Computed values

Within BLYP, Cd₃SeSnTe₃ [R3m] is found to have a hole mass (harmonic mean over directions) of 1.496 m_e.

C9H8BrNTe [P-1] was studied in TASK, where its hole mass (harmonic mean over directions) equals 2.782 m_e.

CsCl-type MgO (at a pressure of 8 GPa) was studied in optB88-vdW, where its hole mass (harmonic mean over directions) equals 1.307 m_e.

Within WC, AsLiNa₂Se₄ [I4̄] is found to have a hole mass (harmonic mean over directions) of 0.889 m_e.

Li₂MgS₄Si [Aem2] was studied in DFT (r2SCAN) (remark: doubtful: the gap is so narrow that the bands may be inverted), where its hole mass (harmonic mean over directions) equals 1.108 m_e.

Kr [Fm3̄m] (at a pressure of 4 GPa) was studied in rVV10 (remark: doubtful), where its hole mass (harmonic mean over directions) equals 1.049 m_e.

Within r2SCAN+D3(BJ), S [P2₁/c] ([001] axis strained uniaxially by -1.2%) is found to have a hole mass (harmonic mean over directions) of 1.195 m_e, an energy relative to the unstrained cell of 0.201 meV/atom and a uniaxial stress, positive in tension of -0.141 GPa.

Within LAK, 2H-YCuO2 [P63/mmc] (-1.2% biaxial strain in the (10-10) plane) (remark: doubtful) is found to have a hole mass (harmonic mean over directions) of 3.602 m_e.